Calculated properties

Crystal	Space group	Case	Theory	Remark	Result
Y2CoNiO6	R-3	Zn substituting for Ni, 1 in 4	hybrid DFT (HSE06)	-	lattice parameter along the a axis 5.403 Å; c-axis length 12.56 Å; average nearest-neighbor distance at the 6-coordinate dopant site 2.041 Å; per-atom volume change ΔV/V_0 0.592 %
Ag2ScMgF7	Imm2	Br_{F} (site 1 of 6), 1/28 substitution	DFT (LDA)	doubtful: it includes the strain energy of another functional's geometry	substitution energy 2.40 eV
MoW3S2Te6	Pmm2	Sb_{W} (site 3 of 3), 1/6 substitution	PET-MAD-S 1.6 (machine-learned potential)	doubtful: it includes the strain energy of another functional's geometry	substitution energy 2.29 eV
Ta3Mo3Al2C4	P-3m1	neutral Mo vacancy (3-fold site), 48-atom cell, from the pure elements	r2SCAN+SOC	-	formation energy 1.19 eV
CrW3 (110) surface	Fm-3m	4.4-Å-thick slab	DFT (r2SCAN)	-	computed energy band gap 0.00 eV
Zr2TiNi9	P4/mmm	neutral Zr vacancy, 48-atom cell, from the pure elements	DFT (PBEsol)	-	formation energy 3.03 eV
Cd2ZnTe3	Cmc21	-	DFT (PBEsol)	-	average electron effective mass 0.07 m0
PtCs2IClBr2	Pm	-	DFT (PBEsol)	-	formation energy from the elements -1.28 eV/atom